Calculated properties

DFT-r2SCAN predicts that Ge on S's site in Zn4SeS3 in P-43m (an ordered alloy) has a Bader charge of the Ge atom (defect charge +4) of 0.86 e, a Bader charge of the Ge atom (defect charge 0) of -0.35 e, a Bader charge of the Ge atom (defect charge -1) of -0.48 e and a Bader charge of the Ge atom (defect charge -2) of -0.56 e.